[DFT-r2SCAN] Y₃Si₅/Si(100), with Sn segregated at the interface: interfacial energy = 1.08 J/m^2
[DFT-r2SCAN] ZrAg on β-Ga2O3(100): interfacial energy = -2.29 J/m^2
[DFT-r2SCAN] PdTe on β-Ga2O3(001): interfacial energy = 1.66 J/m^2
[DFT-r2SCAN] VP₄/InAs(110): interfacial energy = 0.98 J/m^2